orthorhombic AlPdPt₂ (Fmmm, No. 69), Sn_Al center, 1 in every 8 substituted by r²SCAN-L (remark: doubtful: it includes the strain energy of another functional's geometry) → ΔE_sub 1.22 eV
monoclinic ThSrNa₂Te₄ (P2/m, No. 10), Cl_Te center (next to 3 Na, 1 Sr and 2 Th), 1 in every 16 substituted by r2SCAN → ΔE_sub -0.39 eV
HfZrTaSi6 (P2), W substituting for Ta, 1 in 4 by MACE-MPA-0 (machine-learned potential) → ΔE_sub 0.61 eV
rhombohedral graphite (C) (R-3m, No. 166), Li_C center, 1 in every 64 substituted by vdW-DF-C09 (remark: doubtful: it includes the strain energy of another functional's geometry) → ΔE_sub 6.91 eV
monoclinic Bi₂ZnBa₂ (C2/c, No. 15), S_Bi center, 1 in every 12 substituted by PBEsol → ΔE_sub -1.01 eV
tetragonal MgC₂ (P4₂/mnm, No. 136), Cd_Mg center, 1 in every 16 substituted by PET-MAD-S 1.6 (machine-learned potential) → ΔE_sub 2.12 eV
orthorhombic In₃Cs (F222, No. 22), Pb_In center (6-fold site), 1 in every 18 substituted by r2SCAN → ΔE_sub 0.40 eV
monoclinic Sr₂H₃B₅O₁₁ (C2, No. 5), F_O center (site 6 of 6), 1 in every 22 substituted by LDA (remark: doubtful: it includes the strain energy of another functional's geometry) → ΔE_sub 4.54 eV
Pd3Al (P4/mbm), Ga substituting for Al, 1 in 8 by SevenNet-l3i5 (machine-learned potential) → ΔE_sub 0.50 eV
NbIr (P4/mmm), Na substituting for Nb, 1 in 16 by r²SCAN+SOC → ΔE_sub 2.87 eV
Li2PtH6 (Fm-3m), Ga substituting for Pt, 1 in 8 by PBEsol → ΔE_sub 4.85 eV
cubic PtSrBa (F-43m, No. 216), Co_Pt center, 1 in every 8 substituted by r²SCAN+rVV10 → ΔE_sub 3.66 eV